Calculated properties

r2SCAN molecular dynamics run on fluorinated α-Al2O3(0001), with 5.1 terminal F and 5.1 bridging F per nm², recoil ejection of AlF2 from the surface, kick along the outward normal to the group AlF2 as a whole with ligands that it shared with its neighbours, which has 2 Al-O and 2 F-Al bonds to the surface and whose Al lies 1.61 Å below the highest atom, 1.37 nm² cell at 0 K, one trajectory after a recoil of 14.82 eV finished: restoring force on AlF2 at 8.11 fs = 6.07 eV/Å, restoring force on AlF2 at 16.72 fs = 6.57 eV/Å, restoring force on AlF2 at 27.32 fs = 5.11 eV/Å, restoring force on AlF2 at 40.53 fs = 3.35 eV/Å, restoring force on AlF2 at 54.21 fs = 2.17 eV/Å, restoring force on AlF2 at 72.61 fs = 1.31 eV/Å